YAgS2 (R-3m); r2SCAN+rVV10; effective mass of holes in the a–b plane: 0.71 mₑ; hole effective mass along c: 0.62 mₑ
Rh4PdZn5 (P4/mmm); r2SCAN meta-GGA; minimum Rh–Zn interatomic distance: 2.57 Å; minimum Pd–Zn interatomic distance: 2.63 Å
tetragonal PrNdS<sub>2</sub>F<sub>2</sub> (P4mm, tetragonal); HSE06 hybrid DFT (remark: 4f levels left out); calculated lowest direct bandgap: 2.16 eV
LaBiO2S (P3m1); r2SCAN meta-GGA; main component V<sub>zz</sub> of the EFG tensor at La: -1.88 ×10²¹ V/m²; lanthanum electric field gradient (EFG) asymmetry parameter: 0.00; modulus of the lanthanum nuclear quadrupole coupling e²Qq/h: 9.36 MHz; frequency of the uppermost La NQR line: 2.01 MHz; main component V<sub>zz</sub> of the EFG tensor at Bi: -7.45 ×10²¹ V/m²; bismuth electric field gradient (EFG) asymmetry parameter: 0.00